Simulation summary

PBEsol on rescaled r²SCAN geometries gives the O–O interstitial–interstitial complex in Mo (space group Im$\bar{3}$m) (108-site supercell) (remark: not checked against measurements; the interaction reaches far, so further shells and periodic images may matter) a binding energy of the lowest-energy configuration found (positive = attractive) of 0.904 eV.
r²SCAN gives the W_Cu–W_Cu defect pair in Cu (space group Fm$\bar{3}$m) (108-site supercell) (remark: this method missed its lab check on indium's pairs in Cu and Ag; the interaction reaches far, so further shells and periodic images may matter) a binding energy of the lowest-energy configuration found (positive = attractive) of 1.054 eV.
PBEsol on rescaled r²SCAN geometries gives a pair of substitutional aluminum (replacing ruthenium) and interstitial boron atoms in Ru (space group P6$_{3}$/mmc) (96-site supercell, 4.51 Å apart, sharing 1 host neighbour, B beside 6 Ru) (remark: not checked against measurements; the interaction reaches far, so further shells and periodic images may matter) an E$_{bind}$ (> 0 attractive, < 0 repulsive) of 0.079 eV.